Simulation summary

With one-shot HSE06 on r²SCAN+rVV10 orbitals and geometries, we obtain for an unsupported (111) nanosheet comprising 5 cationic layers of m-ZrO2 (P21/c) (with 1 H2O taken up on each face per 49 Å² cell) (remark: not checked against measurements) an energy relative to the bulk monoclinic (P21/c) phase and free H2O at 0 K of 240.1 meV per cation.